Computed values

When Sr6RhPt [Amm2] is calculated with r2SCAN+rVV10, the width of hyperbolic range is 0.00 eV and the mean interband ε2 from 800 to 2500 nm is 28. We ran r²SCAN on LaPdGa [Pnma, no. 62] and found that its width of hyperbolic range is 0.00 eV and its mean interband ε2 from 800 to 2500 nm is 49. When MgZr6Rh5 [Immm, no. 71] is calculated with r²SCAN, the width of hyperbolic range is 0.00 eV and the mean interband ε2 from 800 to 2500 nm is 51. When CaNi4Ga6 [P-6m2] is calculated with r²SCAN, the width of hyperbolic range is 0.00 eV and the mean interband ε2 from 800 to 2500 nm is 50. We ran r²SCAN on Hf4PdZn3 [P4/mmm, no. 123] and found that its width of hyperbolic range is 0.00 eV and its mean interband ε2 from 800 to 2500 nm is 36. When C14 SrMg2 [P63/mmc] is calculated with r²SCAN, the width of hyperbolic range is 0.00 eV and the mean interband ε2 from 800 to 2500 nm is 42. We ran r²SCAN on HfIrCu [Cmcm] and found that its width of hyperbolic range is 0.00 eV and its mean interband ε2 from 800 to 2500 nm is 37. We ran r²SCAN on La2RhPdAs2O2 [P-4m2, no. 115] and found that its width of hyperbolic range is 1.25 eV and its mean interband ε2 from 800 to 2500 nm is 6.0. We ran r²SCAN on Ni8GaB2 [C2/m] and found that its width of hyperbolic range is 0.00 eV and its mean interband ε2 from 800 to 2500 nm is 52. When BaAg5Cd [I-4m2, no. 119] is calculated with r²SCAN, the width of hyperbolic range is 0.00 eV and the mean interband ε2 from 800 to 2500 nm is 36. We ran r²SCAN on FeCo5 [P-3m1, no. 164] and found that its width of hyperbolic range is 0.00 eV and its mean interband ε2 from 800 to 2500 nm is 19. We ran r²SCAN on Ca4Au3Ga [Pmm2, no. 25] and found that its width of hyperbolic range is 0.00 eV and its mean interband ε2 from 800 to 2500 nm is 33. When Ba2Pd4ZnSb3 [P-4m2, no. 115] is calculated with r²SCAN, the width of hyperbolic range is 0.00 eV and the mean interband ε2 from 800 to 2500 nm is 24. When Sc6Pd5Cu [Immm] is calculated with r²SCAN, the width of hyperbolic range is 0.00 eV and the mean interband ε2 from 800 to 2500 nm is 12. We ran r²SCAN on Au4Ga2Sn [R-3m, no. 166] and found that its width of hyperbolic range is 0.00 eV and its mean interband ε2 from 800 to 2500 nm is 45. We ran r²SCAN on La2RhGa2 [C2/m] and found that its width of hyperbolic range is 0.00 eV and its mean interband ε2 from 800 to 2500 nm is 38. When SrPt2In2 [P2_1/m, no. 11] is calculated with r²SCAN, the width of hyperbolic range is 0.00 eV and the mean interband ε2 from 800 to 2500 nm is 37. When Ca2Ge2Bi [P4/mbm, no. 127] is calculated with r2SCAN+rVV10, the width of hyperbolic range is 0.00 eV and the mean interband ε2 from 800 to 2500 nm is 20. When LaPt2Au3 [P6/mmm] is calculated with r²SCAN, the width of hyperbolic range is 0.00 eV and the mean interband ε2 from 800 to 2500 nm is 58. We ran r²SCAN on Sc12Cu5In [Immm, no. 71] and found that its width of hyperbolic range is 0.00 eV and its mean interband ε2 from 800 to 2500 nm is 42. We ran r²SCAN on Au4AlSn [C2/m, no. 12] and found that its width of hyperbolic range is 0.00 eV and its mean interband ε2 from 800 to 2500 nm is 56. When SrCaAl2 [Amm2, no. 38] is calculated with r²SCAN, the width of hyperbolic range is 0.00 eV and the mean interband ε2 from 800 to 2500 nm is 21. When SrAg3Al2 [Cmcm, no. 63] is calculated with r²SCAN, the width of hyperbolic range is 0.00 eV and the mean interband ε2 from 800 to 2500 nm is 33. We ran r²SCAN on BaPF [Cmcm] and found that its width of hyperbolic range is 2.14 eV and its mean interband ε2 from 800 to 2500 nm is 5.2. When SrPd2GeSi [I4mm, no. 107] is calculated with r²SCAN, the width of hyperbolic range is 0.00 eV and the mean interband ε2 from 800 to 2500 nm is 23. We ran r²SCAN on Ca3Pt2Si4 [C2/m, no. 12] and found that its width of hyperbolic range is 0.00 eV and its mean interband ε2 from 800 to 2500 nm is 25. When BaPd2H4 [I4_1/a, no. 88] is calculated with r²SCAN, the width of hyperbolic range is 0.00 eV and the mean interband ε2 from 800 to 2500 nm is 21. We ran r2SCAN+rVV10 on PbTe3 [I4/mmm, no. 139] and found that its width of hyperbolic range is 0.00 eV and its mean interband ε2 from 800 to 2500 nm is 17. We ran r²SCAN on La6GaAl2 [Immm, no. 71] and found that its width of hyperbolic range is 0.00 eV and its mean interband ε2 from 800 to 2500 nm is 44. We ran r²SCAN on Hf3GeN2 [P6_3/mmc, no. 194] and found that its width of hyperbolic range is 0.00 eV and its mean interband ε2 from 800 to 2500 nm is 43. When Ni4Cu3Zn2 [C2/m, no. 12] is calculated with r²SCAN, the width of hyperbolic range is 0.00 eV and the mean interband ε2 from 800 to 2500 nm is 38. We ran r²SCAN on TiNi2Cu [I4/mmm, no. 139] and found that its width of hyperbolic range is 0.03 eV and its mean interband ε2 from 800 to 2500 nm is 22.